Computed values

Calculations on a W-on-Mo substitution in tetragonal TiVMo2O10 (space group P4) (1 in 4) with HSE06 yield a computed gap between filled and empty levels of 2.760 eV, a net spin moment of the cell of 2 μB and a largest spin moment on one atom of 1.011 μB.